(110) Ru₃Ir₂NiAl₂ surface (P4/mmm), 3.9 Å thick film | GGA-PBEsol | surface energy γ 2.84 J/m²
PtAuB₂ (F222) | HSE | average DOS within approximately ±0.4 eV of the Fermi level 0.231 states/eV per atom
(010) Al₂BAs₃ surface (Imm2), 11.4 Å thick film | LAK | computed direct gap E_g,dir 1.429 eV
Au5AgSb (P4/mmm) | DFT-LDA | average DOS within approximately ±0.4 eV of the Fermi level 0.356 states/eV per atom
Hf₂ZrS₃Se₃ (P31m) | MACE-MPA-0+D3(BJ) (machine-learned potential) | bulk modulus B 35 GPa
Ruddlesden-Popper Ba₂ZrO₄ (I4/mmm), strontium substitutional on zirconium, 1 out of 5 | AM05 | net magnetic moment of the simulation cell (spin only) 1.969 μB | highest spin moment of any atom 0.330 μB
(010) Ca₅LaN₄ surface (C2/m), 7.2 Å thick film | r²SCAN | surface energy γ 0.92 J/m²
SnGe12Si3 (P3m1), Sb substituting for Si (site 2 of 3), 1 in 9 | r²SCAN | cell parameter a 4.038 angstrom | lattice constant c 26.40 angstrom | average nearest-neighbor distance at the 4-coordinate dopant site 2.661 angstrom | lattice volume change on a per-atom basis 1.579 %
ordered LaP₀.₅As₀.₅ (P4/mmm) | GGA-PBEsol | lowest q = 0 optical phonon frequency ν_opt (minus sign if imaginary) 83.71 cm-1
ZnS (Cm), silicon substitutional on sulfur (site 4 of 5), 1 out of 20 | GGA-PBEsol (remark: doubtful) | substitutional energy 4.20 eV
(010) La₂InGe surface (Amm2), 6.9 Å thick film | r²SCAN (remark: doubtful: the cell's symmetry or starting geometry may have kept it from a lower structure) | surface energy γ 1.14 J/m²
GaAl₃PSb₃ (R3m), neutral missing gallium atom, 32-atom simulation cell | HSE | average DOS within approximately ±0.4 eV of the Fermi level 0.237 states/eV per atom